a free-standing (111) film of 6 cation layers cut from monoclinic (P21/c) HfO2, bare, doped with 2 La for Hf and 1 O vacancy per 49 Å² cell, dopants in the outermost cation layer by PBEsol on r²SCAN+rVV10 geometries (remark: not checked against measurements) => energy to incorporate lanthanum from hexagonal La2O3 while expelling monoclinic HfO2 -0.735 eV per La, change in E_vac(dopant side) − E_vac(far side) due to doping -0.61 eV
substrate-free Hf0.5Zr0.5O2 film 6 cation layers thick, cut parallel to the (101) plane of the tetragonal P42/nmc crystal, indexed on a 3.6 × 3.6 × 5.2 Å cell, Hf and Zr in alternate planes, bare, doped with 1 La for Hf and 1 F for O per 45 Å² cell, dopants in the outermost cation layer by PBEsol on r²SCAN+rVV10 geometries (remark: not checked against measurements; the doped film is only metastable) => E_sol(La), hexagonal La2O3 and HF consumed, monoclinic HfO2 and H2O released -2.810 eV per La, change in E_vac(dopant side) − E_vac(far side) due to doping -0.44 eV